Formula & Space group & Functional & Remark & Result \\
\hline
Nd$_2$O$_2$S(0001) [P$\bar{3}$m1] on GaAs(111)A [F$\bar{4}$3m], fit 2 & - & r²SCAN+rVV10 & - & work of separation 1.34 J/m²; shortest distance across 2.00 Å; interface dipole -1.19 eV \\
Ru(10$\bar{1}$1) [P6$_3$/mmc] on Y$_2$SiO$_5$(11$\bar{1}$) [C2/c], fit 2 & - & r²SCAN+rVV10 with HSE06 band edges & this method failed a lab check: a barrier's change between two metals on one substrate & electron barrier 2.80 eV; hole barrier 3.76 eV \\
Ag(100) [Fm$\bar{3}$m] on AgInO$_2$(01$\bar{1}$2) [R$\bar{3}$m] & - & r²SCAN+rVV10 & this method failed a lab check: work of separation & work of separation 1.22 J/m² \\
InBi(001) [P4/nmm] on Si$_2$CN$_4$(100) [Aea2] & - & r²SCAN+rVV10 & - & shortest distance across 2.52 Å; interface dipole -0.655 eV \\
Sc2MgGa2 & P4/mbm & r2SCAN meta-GGA & - & net magnetic moment 0.0 μB/atom \\
solid solution of yttrium in aluminum at a temperature of 750 K & - & r2SCAN meta-GGA & - & volume added per dissolved atom 18.1 Å³ \\
film of In(101) on rutile-structured TiO$_2$(101) & - & r²SCAN+rVV10 & this method failed a lab check: a work of adhesion's change between two substrates & work of separation 0.630 J/m²; work of adhesion (at most twice the metal's surface energy) 0.630 J/m²; contact angle 77.3 degrees \\
film of Cd(0001) on ZnF$_2$(100) & - & r²SCAN+rVV10 with HSE06 band edges & - & electron barrier 0.337 eV \\
MoP$_2$(010) [Cmc2$_1$] on MgSe$_2$(100) [Pa$\bar{3}$] & - & r²SCAN+rVV10 & - & shortest distance across 2.35 Å; interface dipole 0.143 eV \\
P-31m Ta2N(0001) on P63/mmc WS2(0001) & - & r²SCAN+rVV10 with HSE06 band edges & this method failed a lab check: a barrier's change between two metals on one substrate & electron barrier 0.608 eV; hole barrier 0.896 eV \\
film of Pd(111) on KCl(001) & - & r²SCAN+rVV10 & - & spacing 2.72 Å \\
V$_2$AlC(0001) [P6$_3$/mmc] on Ag$_2$SO$_4$(001) [Fddd] & - & r²SCAN+rVV10 & - & shortest distance across 2.14 Å; interface dipole 0.308 eV \\